According to HSE, a nitrogen dangling bond with three Ga neighbours plus an added H atom, near the interface of a Si3N4 on GaN(1-100) stack (0.8 Å into the GaN from interface 1) (remark: one site in one model; a lower structure may be missing; not checked against measurements) has a binding energy (positive if bound) relative to a free H atom (Fermi level at the VBM of GaN) of 3.80 eV, a binding energy (positive if bound) relative to a free H atom (Fermi level at mid-gap of GaN) of 4.77 eV and a binding energy (positive if bound) relative to a free H atom (Fermi level at the CBM of GaN) of 3.16 eV.
At the r²SCAN level, V_Ga decorated with H near the a-HfO2/a-InGaZnO4 interface (1.0 Å into the amorphous InGaZnO4 from interface 1) (remark: one site in one model; includes a wider rearrangement of the stack; an unsure charge correction; not checked against measurements) shows a binding energy (positive if bound) relative to a free H atom (charge +3 before and after) of 4.87 eV and a binding energy (positive if bound) relative to a free H atom (charge +2 before and after) of 4.53 eV.
According to HSE, Al on Si's site with added H near the interface of nitrided SiO2 on the polar faces of 4H-SiC (0.5 Å into the 4H-SiC from interface 1, the Si face, (0001), of 4H-SiC against nitrided SiO2) (remark: one site in one model; not checked against measurements) has a binding energy (positive if bound) relative to a free H atom (charge -1 before and after) of 1.81 eV and a binding energy (positive if bound) relative to a free H atom (Fermi level at the CBM of 4H-SiC) of 3.21 eV.
According to HSE, Si on Ga's site with added H near the interface of Al2O3 on GaN(0001) (0.9 Å into the GaN from interface 1, the Ga face, (0001), of GaN against Al2O3) (remark: one site in one model; the passivant doesn't stay bonded at the defect; not checked against measurements) has a binding energy (positive if bound) relative to a free H atom (charge +1 before and after) of -0.33 eV, a binding energy (positive if bound) relative to a free H atom (Fermi level at the VBM of GaN) of 3.92 eV and a binding energy (positive if bound) relative to a free H atom (Fermi level at mid-gap of GaN) of 2.31 eV.